When Cl on C's site next to P on Si's site in 4H-SiC (P63mc) (4H polytype, charge -1, spin 1/2, on the hexagonal site of C and the quasi-cubic site of Si, about C1 symmetry, nucleus: C with 4 Si at 1.88 to 1.90 Å, 4.42 Å from the atom with the most spin) is calculated with r2SCAN on HSE06 geometries (remark: in a test radical the isotropic part was over 25% off the all-electron value), the isotropic ¹³C hyperfine coupling constant is 25.8 MHz and the anisotropic ¹³C HFC A$_{aniso}$ (A∥ = A$_{iso}$ + 2A_aniso) is 1.50 MHz. When the S-B pair (S$_{C}$–B$_{C}$) in C (Fd$\bar{3}$m, No. 227) (charge 0, spin 1/2, about Cs symmetry, nucleus: C with 4 C at 1.52 to 1.55 Å, 3.92 Å from the atom with the most spin, mean of 2 alike) is calculated with DD-PBE0 on HSE06 geometries, the isotropic ¹³C hyperfine coupling constant is 25.2 MHz, the anisotropic ¹³C HFC A$_{aniso}$ (A∥ = A$_{iso}$ + 2A_aniso) is 1.44 MHz and the local spin population from Voronoi analysis is 0.016 electrons.